Simulation summary

HSE06 ΔSCF on r²SCAN geometries predicts that an In atom (with a share of the trapped electrons; neighbours O at 2.11, 2.20 and 2.20 Å; nearest metal Zn at 2.87 Å; 3.75 Å from the defect) at an O vacancy holding one H (charge -1; as H on metal; the missing O was bonded to 1 In and 2 Ga; nearest metals Ga at 1.7 Å, Ga at 1.8 Å, In at 2.5 Å, Ga at 3.4 Å and Zn at 3.4 Å) in a-InGaZnO4 (cooling rate 270 K/ps) (remark: not checked against measurements; a learned potential made the glass; metals trap two of the electrons, and in HSE06 such forms are almost never as stable as charge +1; includes a lasting rearrangement of the glass; without the cell's charged background, about 0.2 eV higher per unit of positive charge) has a core-level In 3d binding-energy shift (relative to its element's mean in the defect-free film) of -0.09 eV.
r²SCAN on r²SCAN+rVV10 geometries gives a Hf atom (in Cl3Hf; bonded to 3 Cl, and to 2 O of the surface) of the adsorbed product of the step O-H* + HfCl4 → O-HfCl3* + HCl on amorphous HfO2 surface with OH at an areal density of 6.7 nm⁻² (coverage 0.84 per nm²) (remark: one small patch, and a learned potential made the glass; the product may have lower forms) a Bader charge of Hf (ground state) of 2.45 e, a Bader charge of Hf (with the core hole, counting its charge) of 2.52 e and an adsorbate's gain of Bader electrons with the core hole (which overstates the charge transfer) of 0.40.
optB88-vdW//r²SCAN+rVV10 predicts that the reaction [C6H4N3]* + HfCp(NMe2)3 → NMe2* + [C6H4N3]Hf(C5H5)(NMe2)2 (HfCp(NMe2)3 = (cyclopentadienyl)tris(dimethylamido)hafnium) at a full inhibitor layer of benzotriazole (bound by benzotriazole + OH* → C6H4N3* + H2O; 2.1 per nm²) on a-SiO2 slab with 4.1 surface OH per nm² (1.45 nm² cell) (remark: not checked against measurements; one patch of a glass that a learned potential made; the separated products may be too high; the slab has a lower form) has a reaction energy (from the separated reactants to the separated products) of -0.32 eV.
r²SCAN on r²SCAN+rVV10 geometries gives an As atom (in AsH2; bonded to 2 H, and to Si of the surface) of reacted AsH3 (split into AsH2 (on Si) and H (on Si)) on clean Si(100)-p(2×2) surface with asymmetric dimers (coverage 0.85 per nm²) (remark: other products may be lower) a Bader charge of As (ground state) of 0.15 e, a Bader charge of As (with the core hole, counting its charge) of 0.02 e and an adsorbate's gain of Bader electrons with the core hole (which overstates the charge transfer) of 0.57.
ωB97M-V/SMD//B3LYP-D4 with no outer waters gives [In(NO3)(OH)(H2O)4]+ (solvent: water) (octahedral, singlet, ligand bound by 1 O; ligand, in any protonation state: nitrate) a HOMO energy of -10.812 eV, a LUMO energy (may be a diffuse state) of 0.072 eV, a continuum solvation energy of -401.4 kJ/mol and a dipole moment (about the center of mass) of 6.55 D.
rev-vdW-DF2 predicts that the Langmuir–Hinshelwood step NH3* + O* → NH2* + OH* on the (110) surface of Mo precovered with 8.0 O per nm² (1.12 nm² cell) has a N-H distance in the transition state (breaking bond) of 1.41 Å, a H-O distance in the transition state (forming bond) of 1.21 Å, a magnitude of the transition state's imaginary frequency (rigid slab) of 1349 cm-1, a net Bader charge on the adsorbate in the transition state of -1.00 e and a zero-point correction to the forward barrier of -0.16 eV.
transition-state theory on optB88-vdW//r²SCAN+rVV10 gives MoCl5 adsorbed on a full inhibitor layer of butanethiol (bound by BuSH → C4H9S* + ½ H2; 5.7 per nm²) on clean ruthenium (0001) surface (1.57 nm² cell) (remark: not checked against measurements; each molecule is taken to wait as the bound ion; the adsorbed precursor is ionized, so this holds only at about one per cell; with estimated vibrations) a Arrhenius activation energy of molecular desorption (400 °C) of 1.40 eV, a log10 of the rate constant of molecular desorption in s⁻¹ (250 °C) of 3.4, a log10 of the rate constant of molecular desorption in s⁻¹ (400 °C) of 6.4 and a log10 of the rate constant of molecular desorption in s⁻¹ (550 °C) of 8.3.
HISS gives a Si vacancy near the HfO2/Si(001) interface (0.3 Å into the Si from interface 1, the upper (001) face of Si against HfO2, at a site bonded to 2 O + 2 Si, Fermi level at the VBM of Si, against Si) (remark: one site in one model; includes a wider rearrangement of the stack; not converged with the cell's size; not checked against measurements) a formation energy (charge -1) of 4.71 eV and a formation energy (charge -2) of 5.91 eV.